First-principles data

Crystal  Space group  Theory  Result
Ti3InN  Pm-3m  r2SCAN, quasi-harmonic to first order  αV/3 at 300 K (r2SCAN) 5.3 ppm/K; r²SCAN mean coefficient of linear thermal expansion (CLTE) between 300 and 1000 K 5.8 ppm/K; r2SCAN-calculated mean Grüneisen constant at 300 K 0.94; isochoric temperature derivative of pressure at 300 K from r2SCAN 2.34 MPa/K
verneite (Na₂Ca₃Al₂F₁₄)  -  r2SCAN+rVV10, quasi-harmonic to first order  αV/3 at 300 K (r2SCAN) 18.4 ppm/K; r2SCAN-calculated mean Grüneisen constant at 300 K 1.27; isochoric temperature derivative of pressure at 300 K from r2SCAN 3.44 MPa/K
lutetium titanium tantalum oxide LuTiTaO₆  Pna2₁  r2SCAN, quasi-harmonic to first order  αV/3 at 300 K (r2SCAN) 6.9 ppm/K; r²SCAN mean coefficient of linear thermal expansion (CLTE) between 300 and 1000 K 8.2 ppm/K; r2SCAN-calculated mean Grüneisen constant at 300 K 1.48; isochoric temperature derivative of pressure at 300 K from r2SCAN 4.06 MPa/K
lanthanum yttrium oxide La₂YO₃  P-3m1  r2SCAN+rVV10, quasi-harmonic to first order  αV/3 at 300 K (r2SCAN) 9.8 ppm/K; r²SCAN mean coefficient of linear thermal expansion (CLTE) between 300 and 1000 K 10.9 ppm/K; r2SCAN-calculated mean Grüneisen constant at 300 K 1.71; isochoric temperature derivative of pressure at 300 K from r2SCAN 3.99 MPa/K
strontium gadolinium oxide SrGd₂O₄  Pnma  r2SCAN, quasi-harmonic to first order  αV/3 at 300 K (r2SCAN) 11.3 ppm/K; r²SCAN mean coefficient of linear thermal expansion (CLTE) between 300 and 1000 K 12.3 ppm/K; r2SCAN-calculated mean Grüneisen constant at 300 K 1.48; isochoric temperature derivative of pressure at 300 K from r2SCAN 3.46 MPa/K
niobium palladium phosphide Nb₅Pd₄P₄  I4/m  r2SCAN, quasi-harmonic to first order  αV/3 at 300 K (r2SCAN) 8.8 ppm/K; r²SCAN mean coefficient of linear thermal expansion (CLTE) between 300 and 1000 K 9.4 ppm/K; r2SCAN-calculated mean Grüneisen constant at 300 K 2.05; isochoric temperature derivative of pressure at 300 K from r2SCAN 5.19 MPa/K
ScTi3N4  Cmmm  r2SCAN, quasi-harmonic to first order  αV/3 at 300 K (r2SCAN) 7.3 ppm/K; r²SCAN mean coefficient of linear thermal expansion (CLTE) between 300 and 1000 K 8.9 ppm/K; r2SCAN-calculated mean Grüneisen constant at 300 K 1.86; isochoric temperature derivative of pressure at 300 K from r2SCAN 5.82 MPa/K
ordered Mg₀.₅Zn₀.₅O  P3m1  r2SCAN, quasi-harmonic to first order  αV/3 at 300 K (r2SCAN) 4.5 ppm/K; r²SCAN mean coefficient of linear thermal expansion (CLTE) between 300 and 1000 K 6.3 ppm/K; r2SCAN-calculated mean Grüneisen constant at 300 K 0.66; isochoric temperature derivative of pressure at 300 K from r2SCAN 1.77 MPa/K